Computed values

[HSE06] NaBiF6 (R-3): calculated VBM–CBM gap = 5.31 eV
[r2SCAN] Fe2H6Y (F-43m, #216): density = 4.85 g/cm^3, energy relative to the most stable decomposition products = 94 meV atom⁻¹, atomisation energy per atom = 3.30 eV atom⁻¹
[a learned potential, on a structure that the potential relaxed and DFT didn't] BeN3SrV (Cc, #9): MLIP-relaxed volume (no DFT relaxation) = 11.87 Å³ per atom, ΔEf with both energy and relaxation from an ML potential instead of DFT = -1.021 eV atom⁻¹, MLIP energy above competing phases (MLIP-relaxed structure, no DFT relaxation) = 111 meV atom⁻¹
[r²SCAN+U] CrCs2F6Tl (Fm-3m, #225): density = 5.48 g/cm^3
[HSE06] LiCdI3 (P-3m1): calculated min. direct gap = 2.42 eV
[HSEsol] Cs2Pt3Se4 (R-3m, #166): net magnetic moment μ = 0.00 μB/atom
[PBE] ScNiBeN (P4/nmm): volume per atom = 11.0 Å³ per atom
[r2SCAN] USc2P (P21/c): net magnetic moment μ = 0.00 μB/atom
[r2SCAN] WNi6Al (P4/mmm): modulus of rigidity (G) = 104 GPa, tensile modulus = 270 GPa
[r2SCAN] BeGd2O4 (P2_1/c, #14): density = 8.00 g/cm^3, energy relative to the most stable decomposition products = 45 meV atom⁻¹, atomisation energy per atom = 6.78 eV atom⁻¹
[r2SCAN] CeScSb (I4/mmm): density = 6.00 g/cm^3, atomisation energy per atom = 4.50 eV atom⁻¹
[r2SCAN] CuGeLu (P6_3mc, #186): density = 9.76 g/cm^3, energy relative to the most stable decomposition products = -59 meV atom⁻¹, atomisation energy per atom = 4.74 eV atom⁻¹, electronic DOS g(EF) = 0.12 per eV per atom
[r²SCAN+U] CuMn(HF2)2F2 (P21/c): modulus of rigidity (G) = 19 GPa, tensile modulus = 43 GPa
[r²SCAN+U] LiCrO2 (I41/amd): density = 4.44 g/cm^3, energy relative to the most stable decomposition products = 35 meV atom⁻¹
[HSE06] ReSTe (F-43m, #216): calculated VBM–CBM gap = 0.64 eV
[r²SCAN+rVV10] CoB2O4F2 (Cm): density = 4.10 g/cm^3, energy relative to the most stable decomposition products = 104 meV atom⁻¹, atomisation energy per atom = 5.55 eV atom⁻¹
[r2SCAN] FeO6Sc3 (Amm2, #38): calculated VBM–CBM gap = 2.18 eV
[r²SCAN+rVV10] HgLu2Te4 (P-3m1, #164): volume per atom = 34.1 Å³ per atom
[r2SCAN] BaSrFe2O5 (Immm): volume per atom = 13.9 Å³ per atom
[r2SCAN] Ba2CdSi2O7 (P-421m): formation energy per atom = -2.92 eV atom⁻¹
[r2SCAN] Al2GeMgO6 (R3, #146): volume per atom = 9.0 Å³ per atom
[r2SCAN] MoN2Sc (P6_3/mmc, #194): calculated VBM–CBM gap = 0.00 eV
[r²SCAN+rVV10] CuLa2O6Zr (P2_1/c, #14): volume per atom = 13.3 Å³ per atom
[PBE] B3Ce (P2/m, #10): formation energy per atom = -0.43 eV atom⁻¹
[a study of an altermagnet's splitting in HSE06 (with r²SCAN+U's k-mesh correction)] CaMnCl4 (Fdd2): HSE06 mean altermagnetic band splitting = 0.058 eV
[HSE06] Ba6Dy3GaO12 (P2/c): density = 7.03 g/cm^3, energy relative to the most stable decomposition products = 45 meV atom⁻¹
[PBE] B6TiW2 (P6_3/mmc, #194): bulk elastic modulus = 300 GPa
[HSE06] Cl4Cu2Zn (I-42m, #121): calculated min. direct gap = 3.19 eV
[r²SCAN+rVV10] O6Rb2RuTa (Imma, #74): net magnetic moment μ = 0.00 μB/atom
[r2SCAN] C2NbY (P6_3/mmc, #194): net magnetic moment μ = 0.00 μB/atom
[r²SCAN with spin-orbit coupling] FeO3Rh (R3c, #161): θ_cant = 0.39 degrees, weak ferromagnetic component of the moment per magnetic ion = 0.024 Bohr magnetons
[r²SCAN+rVV10] Cs2CuFeCl6 (I4/mmm): net magnetic moment μ = 0.00 μB/atom